gaseous IrO2H2⁻, triplet, anion of: dihydridodioxoiridium / r2SCAN-D4//ωB97X-D3(BJ) (remark: a ground state's spin is unsure) / electronic energy difference (singlet minus triplet): 0.17 eV
gaseous C2F⁺, triplet, cation of: fluoroethynyl radical / r2SCAN-D4//ωB97X-D3(BJ) (remark: the singlet is spin-contaminated, so the true gap is probably about twice this) / electronic energy difference (singlet minus triplet): 0.26 eV
gaseous VO(OiPr), name: isopropoxooxovanadium / PBE0-D3(BJ)//ωB97X-D3(BJ) (remark: the singlet is spin-contaminated, so the true gap is probably about twice this) / electronic energy difference (singlet minus triplet): 0.33 eV
gaseous CrBr3⁺, triplet, cation of: chromium tribromide / B2GP-PLYP-D3(BJ)//ωB97X-D3(BJ) (remark: the singlet is spin-contaminated, so the true gap is probably about twice this; a ground state's spin is unsure) / electronic energy difference (singlet minus triplet): -0.56 eV
gaseous IrHF⁻, triplet, anion of: fluorohydridoiridium / ωB97M-V//ωB97X-D3(BJ) (remark: the singlet is spin-contaminated, so the true gap is probably about twice this) / electronic energy difference (singlet minus triplet): 0.43 eV
gaseous MoCl4(NEt2)⁻, triplet, anion of: tetrachloro(diethylamido)molybdenum / B2GP-PLYP-D3(BJ)//ωB97X-D3(BJ) (remark: the singlet is spin-contaminated, so the true gap is probably about twice this) / electronic energy difference (singlet minus triplet): 0.38 eV
gaseous Sn(SH)⁻, triplet, anion of: (sulfanyl)tin / r2SCAN-D4//ωB97X-D3(BJ) (remark: the singlet is spin-contaminated, so the true gap is probably about twice this) / electronic energy difference (singlet minus triplet): 0.18 eV
gaseous MoCl4(NMe2)⁻, triplet, anion of: tetrachloro(dimethylamido)molybdenum / B2GP-PLYP-D3(BJ)//ωB97X-D3(BJ) (remark: the singlet is spin-contaminated, so the true gap is probably about twice this) / electronic energy difference (singlet minus triplet): 0.37 eV
gaseous IrF2Cl, name: chlorodifluoroiridium / ωB97M-V//ωB97X-D3(BJ) (remark: the singlet is spin-contaminated, so the true gap is probably about twice this) / electronic energy difference (singlet minus triplet): 0.34 eV
gaseous SH⁺, triplet, cation of: sulfanyl radical / B2GP-PLYP-D3(BJ)//ωB97X-D3(BJ) (remark: the singlet is spin-contaminated, so the true gap is probably about twice this) / electronic energy difference (singlet minus triplet): 0.50 eV
gaseous Ni(OH)(acac), name: (acetylacetonato)(hydroxo)nickel / B2GP-PLYP-D3(BJ)//ωB97X-D3(BJ) (remark: the singlet is spin-contaminated, so the true gap may differ much) / electronic energy difference (singlet minus triplet): 0.50 eV
gaseous NiCp(OH), name: (cyclopentadienyl)(hydroxo)nickel / B2GP-PLYP-D3(BJ)//ωB97X-D3(BJ) (remark: the singlet is spin-contaminated, so the true gap is probably about twice this) / electronic energy difference (singlet minus triplet): 0.53 eV
gaseous RuO(OH)2, name: dihydroxooxoruthenium / B2GP-PLYP-D3(BJ)//ωB97X-D3(BJ) (remark: the singlet is spin-contaminated, so the true gap may differ much; a ground state's spin is unsure) / electronic energy difference (singlet minus triplet): 0.08 eV
gaseous Mo(NtBu)Br2, name: dibromo(tert-butylimido)molybdenum / ωB97M-V//ωB97X-D3(BJ) (remark: the singlet is spin-contaminated, so the true gap is probably about twice this) / electronic energy difference (singlet minus triplet): 0.27 eV
gaseous Ir(C2H4)⁺, triplet, cation of: (ethylene)iridium / ωB97M-V//ωB97X-D3(BJ) (remark: the singlet is spin-contaminated, so the true gap is probably about twice this) / electronic energy difference (singlet minus triplet): 0.25 eV
gaseous MoOCl(OH), name: chloro(hydroxo)oxomolybdenum / B2GP-PLYP-D3(BJ)//ωB97X-D3(BJ) (remark: the singlet is spin-contaminated, so the true gap may differ much) / electronic energy difference (singlet minus triplet): 0.23 eV
gaseous SOBr⁻, triplet, anion of: bromooxosulfur / ωB97M-V//ωB97X-D3(BJ) (remark: a ground state's spin is unsure) / electronic energy difference (singlet minus triplet): 0.09 eV
gaseous Sn(NH2)⁻, triplet, anion of: amidotin / r2SCAN-D4//ωB97X-D3(BJ) (remark: the singlet is spin-contaminated, so the true gap is probably about twice this) / electronic energy difference (singlet minus triplet): 0.17 eV
gaseous Ru(O2CH)3⁺, triplet, cation of: tris(formato)ruthenium / r2SCAN-D4//ωB97X-D3(BJ) / electronic energy difference (singlet minus triplet): 0.32 eV
gaseous Mo(O)HCl, name: chlorohydridooxomolybdenum / ωB97M-V//ωB97X-D3(BJ) (remark: the singlet is spin-contaminated, so the true gap is probably about twice this) / electronic energy difference (singlet minus triplet): 0.33 eV
gaseous SbS⁻, triplet, anion of: antimony monosulfide / PBE0-D3(BJ)//ωB97X-D3(BJ) (remark: the singlet is spin-contaminated, so the true gap is probably about twice this) / electronic energy difference (singlet minus triplet): 0.21 eV
gaseous S2, name: disulfur / B2GP-PLYP-D3(BJ)//ωB97X-D3(BJ) (remark: the singlet is spin-contaminated, so the true gap is probably about twice this) / electronic energy difference (singlet minus triplet): 0.27 eV
gaseous Ti(O)H⁻, triplet, anion of: hydridooxotitanium / ωB97M-V//ωB97X-D3(BJ) (remark: the singlet is spin-contaminated, so the true gap is probably about twice this) / electronic energy difference (singlet minus triplet): 0.09 eV
gaseous SiCl⁻, triplet, anion of: chlorosilylidyne radical / B2GP-PLYP-D3(BJ)//ωB97X-D3(BJ) (remark: the singlet is spin-contaminated, so the true gap is probably about twice this) / electronic energy difference (singlet minus triplet): 0.23 eV